silver tantalate (Pm-3m, #221), -1% biaxial strain in the (001) plane / DFT (PBEsol) / density: 9.181 g/cm^3 / nearest-neighbor distance averaged over all atoms: 2.126 angstrom / shortest center-to-vertex distance in the Ag coordination polyhedron: 2.769 angstrom / distance from silver to the furthest atom in its first coordination sphere: 2.789 angstrom / (001) out-of-plane strain: 0.477 %; vs experiment: unstrained AgTaO3 (perovskite type): density = 9.244 g/cm³ (X-ray cell volume)
ReO3-type tungsten(VI) oxide, +0.5% biaxial strain in the (001) plane / DFT (PBEsol) / density: 6.945 g/cm^3 / nearest-neighbor distance averaged over all atoms: 1.905 angstrom / shortest center-to-vertex distance in the W coordination polyhedron: 1.899 angstrom / distance from tungsten to the furthest atom in its first coordination sphere: 1.910 angstrom / (001) out-of-plane strain: -0.071 %; vs experiment: unstrained WO3 (P21/c): density = 7.16 g/cm³ (crystalline, approximate)